At the r2SCAN+U level, NaFe(SO₄)F·2H₂O [P2₁/m, no. 11] shows a B/G of 2.51, a compressional wave velocity of 5.04 km/s, a transverse speed of sound of 2.57 km/s, an average acoustic velocity of 2.88 km/s, a Debye temperature of 398 K and a minimum lattice thermal conductivity κ_min of 1.2 W/m·K.